- clean Pd(111), surface Pd atom (bonded to 9 Pd, and to Si of the adsorbate; level with the adsorbate-free surface's top heavy atom; one of 2 alike) beside reacted SiH2I2 (split into SiH (on Pd), H (on Pd) and 2 × I (on Pd)), 0.95 nm⁻² coverage: r²SCAN on r²SCAN+rVV10 geometries (remark: other products may be lower) Bader charge of Pd (ground state) -0.35 e, Bader charge of Pd (with the core hole, counting its charge) -0.08 e
- MoC (P-6m2), Pd migration by the interstitial mechanism: r²SCAN Bader charge of Pd (at the transition state) -0.37 e, magnetic moment of Pd (at the transition state) 0 μB, relaxation volume (at the transition state) 21.1 Å³, shortest Pd-C distance (at the transition state) 2.05 Å, shortest Pd-Mo distance (at the transition state) 2.33 Å
- trimolybdenum silicide (Pm-3n), palladium atom occupying a silicon lattice site (PdSi): r²SCAN Bader charge of Pd -0.98 e, magnetic moment of Pd 0 μB, relaxation volume 3.4 Å³, shortest Pd-Mo distance 2.76 Å
- molybdenum phosphide (P-6m2), vacancy-mediated palladium diffusion, replacing phosphorus, with a phosphorus-site vacancy as its partner: r²SCAN Bader charge of Pd (at the transition state) -0.66 e, magnetic moment of Pd (at the transition state) 0 μB, relaxation volume (at the transition state) 2.7 Å³, shortest Pd-Mo distance (at the transition state) 2.55 Å, shortest Pd-P distance (at the transition state) 3.13 Å